cobaltic oxide (I-4m2, No. 119), start: r²SCAN by spin-polarised G0W0@r2SCAN (with r2SCAN+U's spin-orbit coupling added) -> G0W0 quasiparticle band gap including spin-orbit coupling (r2SCAN starting point) 1.51 eV, CBM spin splitting (G0W0+SOC, r²SCAN starting point) 0.00 eV, energy of the lowest unoccupied d level above the conduction band minimum (G0W0 on r2SCAN, with SOC) 0.00 eV
La2FeRhO6 (P21/c, No. 14), start: r²SCAN by spin-polarised G0W0@r2SCAN (with r2SCAN+U's spin-orbit coupling added) -> G0W0 quasiparticle band gap including spin-orbit coupling (r2SCAN starting point) 1.92 eV, CBM spin splitting (G0W0+SOC, r²SCAN starting point) 0.00 eV, energy of the lowest unoccupied d level above the conduction band minimum (G0W0 on r2SCAN, with SOC) 0.00 eV
AlVBO4 (Pnma, No. 62), start: r²SCAN by spin-polarised G0W0@r2SCAN (with r2SCAN+U's spin-orbit coupling added) -> G0W0 quasiparticle band gap including spin-orbit coupling (r2SCAN starting point) 4.68 eV, CBM spin splitting (G0W0+SOC, r²SCAN starting point) 0.00 eV, energy of the lowest unoccupied d level above the conduction band minimum (G0W0 on r2SCAN, with SOC) 0.44 eV
Ni3O4 (Cmmm), start: r²SCAN by spin-polarised G0W0@r2SCAN (with r2SCAN+U's spin-orbit coupling added) -> G0W0 quasiparticle band gap including spin-orbit coupling (r2SCAN starting point) 1.27 eV, CBM spin splitting (G0W0+SOC, r²SCAN starting point) 0.00 eV, energy of the lowest unoccupied d level above the conduction band minimum (G0W0 on r2SCAN, with SOC) 0.00 eV